m-ZrO<sub>2</sub>(-111) surface, modified from bare by replacing O with 2 Br (6.8 nm⁻²), recoil ejection of ZrBr3 from the surface, ZrBr<sub>3</sub> with 3 Zr-Br bonds to the surface given a translational kick straight out along the normal, its Zr starting 2.12 Å under the highest atom, in a 1.33 nm² cell at 0 K | HSE06 on r2SCAN geometries (remark: not checked against measurements) | unrelaxed removal energy of neutral ZrBr<sub>3</sub> (all atoms fixed): 4.36 eV
Si<sub>0.5</sub>Ge<sub>0.5</sub>(100)-(2 × 1) with singly H-capped dimer atoms and 6.5 × 10¹⁴ cm⁻² of H replaced by F, recoil ejection of F from the surface, F recoil perpendicular to and away from the surface, outermost site, 1 F–Si surface bond, cell area 1.22 nm², 0 K | RPBE on r2SCAN geometries (remark: not checked against measurements) | energy to remove a neutral F atom to infinity without relaxation: 6.33 eV
initially bare cubic TaN(100), then modified (added O: 10.4 per nm²), recoil ejection of O from the surface, topmost O, bonded to 2 Ta atoms of the slab, initial velocity along the outward normal, 0.77 nm² supercell, T = 0 K | r2SCAN+rVV10 on r2SCAN geometries (remark: not checked against measurements) | energy to remove a neutral O atom to infinity without relaxation: 8.86 eV
reconstructed F-terminated a-Al<sub>2</sub>O<sub>3</sub> surface, recoil ejection of AlF from the surface, Al at z<sub>top</sub> − 2.99 Å (z<sub>top</sub> = highest atom), AlF kicked as one unit along the outward normal with its shared ligands, bonded to the surface via 4 Al-O, 1 Al-F and 1 F-Al, A = 1.11 nm², T = 0 K | RPBE on r2SCAN geometries (remark: not checked against measurements; a learned potential made the glass) | unrelaxed removal energy of neutral AlF (all atoms fixed): 11.12 eV
Si(100)-(2×1), with one H on each dimer atom, then modified (H replaced by I: 6.8 per nm²), recoil ejection of SiI from the surface, kick along the outward normal to the group SiI as a whole, which has 3 Si-Si bonds to the surface and whose Si lies 2.45 Å below the highest atom, 1.18 nm² cell at 0 K | r2SCAN+rVV10 on r2SCAN geometries (remark: the same calculation in r2SCAN missed its lab check on differences between elements' cohesive energies) | unrelaxed removal energy of neutral SiI (all atoms fixed): 6.32 eV
clean Mo(100) + 7.6 Cl/nm², recoil ejection of MoCl2 from the surface, kick along the outward normal to the group MoCl2 as a whole with ligands that it shared with its neighbours, which has 9 Mo-Mo and 2 Cl-Mo bonds to the surface and whose Mo lies 2.03 Å below the highest atom, 0.79 nm² cell at 0 K | PBEsol on r2SCAN geometries (remark: the same calculation in r2SCAN missed its lab check on differences between elements' cohesive energies) | unrelaxed removal energy of neutral MoCl<sub>2</sub> (all atoms fixed): 10.16 eV
OH + H on Ge(100)-(2×1), one each per dimer, OH same-side along the row, recoil ejection of GeH from the surface, recoil group: whole GeH, direction: outward normal, Ge-Ge bonds to surface: 3, depth of group's Ge below highest atom: 2.12 Å, cell: 1.28 nm², temperature: 0 K | RPBE on r2SCAN geometries (remark: the same calculation in r2SCAN missed its lab check on differences between elements' cohesive energies) | unrelaxed removal energy of neutral GeH (all atoms fixed): 4.62 eV
TiN(100) with 3 F substituted for each N at 1.4 per nm², from the bare surface, recoil ejection of TiF from the surface, Ti at z<sub>top</sub> − 1.79 Å (z<sub>top</sub> = highest atom), TiF kicked as one unit along the outward normal, bonded to the surface via 4 Ti-N and 1 Ti-F, A = 0.71 nm², T = 0 K | RPBE on r2SCAN geometries (remark: not checked against measurements) | unrelaxed removal energy of neutral TiF (all atoms fixed): 6.38 eV
fluorinated anatase TiO2(001), with 4.7 terminal F per nm², recoil ejection of TiF from the surface, TiF with 4 Ti-O bonds to the surface given a translational kick straight out along the normal, its Ti starting 1.45 Å under the highest atom, in a 1.28 nm² cell at 0 K | RPBE on r2SCAN geometries (remark: not checked against measurements) | unrelaxed removal energy of neutral TiF (all atoms fixed): 15.20 eV
amorphous HfO<sub>2</sub> with 6.7 OH per nm², then with OH replaced by Cl at 0.8 per nm², recoil ejection of HfCl from the surface, HfCl with 6 Hf-O bonds to the surface given a translational kick straight out along the normal, its Hf starting 2.19 Å under the highest atom, in a 1.19 nm² cell at 0 K | RPBE on r2SCAN geometries (remark: not checked against measurements; a learned potential made the glass) | unrelaxed removal energy of neutral HfCl (all atoms fixed): 18.32 eV
clean Cu(111) + 6.1 O/nm², recoil ejection of Cu from the surface, Cu pushed directly away from the surface along its normal, 9 Cu-Cu and 1 Cu-O bonds holding it, 1.13 Å beneath the uppermost atom, 0.66 nm² cell at 0 K | RPBE on r2SCAN geometries (remark: the same calculation in r2SCAN missed its lab check on differences between elements' cohesive energies) | energy to remove a neutral Cu atom to infinity without relaxation: 3.75 eV
clean Al(111) + 3.6 F/nm², recoil ejection of AlF from the surface, kick along the outward normal to the group AlF as a whole with ligands that it shared with its neighbours, which has 8 Al-Al and 1 F-Al bonds to the surface and whose Al lies 3.72 Å below the highest atom, 0.83 nm² cell at 0 K | r2SCAN+rVV10 on r2SCAN geometries (remark: the same calculation in r2SCAN missed its lab check on differences between elements' cohesive energies) | unrelaxed removal energy of neutral AlF (all atoms fixed): 4.03 eV
amorphous InGaZnO<sub>4</sub> slab, bare before 6.0 HF per nm² were added, recoil ejection of F from the surface, out-of-plane outward kick to F, surface bonds 1 F-Zn and 1 F-In, 0.38 Å below the highest atom, 1.16 nm² cell, T 0 K | r2SCAN+rVV10 on r2SCAN geometries (remark: not checked against measurements; a learned potential made the glass) | energy to remove a neutral F atom to infinity without relaxation: 5.78 eV
AlN(0001):OH(0.75 ML)+H<sub>2</sub>O(0.25 ML) on top Al atoms, recoil ejection of H from the surface, H recoil perpendicular to and away from the surface, outermost site, 1 H–O surface bond, cell area 1.00 nm², 0 K | r2SCAN+rVV10 on r2SCAN geometries (remark: not checked against measurements) | energy to remove a neutral H atom to infinity without relaxation: 5.37 eV
(10-10) surface of β-phase Si<sub>3</sub>N<sub>4</sub>, originally clean, then O-substituted (2 N replaced by 3 O, 0.8 per nm²), recoil ejection of O from the surface, topmost O, bonded to 2 Si atoms of the slab, initial velocity along the outward normal, 1.32 nm² supercell, T = 0 K | RPBE on r2SCAN geometries (remark: not checked against measurements) | energy to remove a neutral O atom to infinity without relaxation: 7.92 eV
GaN (10-10) bearing one OH on every topmost Ga atom and one H on every topmost N atom, recoil ejection of Ga(OH) from the surface, Ga(OH) with 3 Ga-N bonds to the surface given a translational kick straight out along the normal, its Ga starting 2.15 Å under the highest atom, in a 0.99 nm² cell at 0 K | PBEsol on r2SCAN geometries (remark: not checked against measurements) | unrelaxed removal energy of neutral Ga(OH) (all atoms fixed): 7.39 eV